First-principles data

Compound, Symmetry, Case, Method, Remark, Formation energy [eV/atom]
FeCo4Pd3, I4/mmm, -, SOGGA, -, 0.07
Co3Ni3Cu2, Pmn21, 2 + 2 superlattice, r²SCAN, doubtful: it includes the strain energy of another functional's geometry, 0.08
CuPtAl3, P2/c, 2 + 2 superlattice, r2SCAN+SOC, doubtful: it includes the strain energy of another functional's geometry, -0.64
BaSrCaMgCd2Sb2As2, Cm, 1 + 1 superlattice, MACE-MPA-0 (machine-learned potential), -, -0.77